HSE06 hybrid DFT gives Mn2BiO6 in P-31m a theoretical energy band gap of 0.0 eV.
r²SCAN+rVV10 predicts that kesterite ZnCu2GeS4 has a lattice thermal conductivity along the a axis at 300 K from the Boltzmann transport equation with r2SCAN of 9.35 W/(m K), a b-axis lattice thermal conductivity at 300 K from the Boltzmann transport equation with r2SCAN of 9.35 W/(m K), a κL along c at 300 K (r2SCAN-BTE) of 9.21 W/(m K), a phonon mean free path at 50% cumulative lattice thermal conductivity at 300 K (BTE, r2SCAN) of 154.7 nm, a r2SCAN-BTE orientationally averaged lattice thermal conductivity at 300 K in the isotopically pure limit of 9.41 W/(m K) and a r2SCAN BTE 4ph share of heat-carrying phonon scattering at T = 300 K of 13.8 %.
r²SCAN with independent particles and HSE06's gap, at long wavelengths gives K2CuNbSe4 in Fddd (gap: HSE06, wavelength: 589, thickness: 500) a long-wavelength refractive index (IPA) of 2.33 and a long-wavelength birefringence in the independent-particle approximation of 0.211.
r2SCAN meta-GGA predicts that Th3Ru2Al4 in P-62m has a total magnetic moment per atom of 0.0 μB per atom.
r²SCAN+rVV10 gives the (0001) face of In2CdSe4 in P-3m1 a surface energy σ of 0.1 J/m².
r²SCAN+rVV10 predicts that the (001) surface of Cu2CdSnTe4 in I-42m (remark: may be polar) has a surface energy σ of 0.9 J/m².
r²SCAN+U gives NbNiLiO4 in P4122 a compression modulus of 110 GPa.
the Boltzmann equation for a metal (r²SCAN, scaled by Ziman's formula, with PBEsol's spin-orbit correction) predicts that HfLu3As4 in Cmmm has a phonon-limited resistivity at 77 K from the Ziman formula (r2SCAN, including any spin-orbit correction) of 3.17 μΩ cm.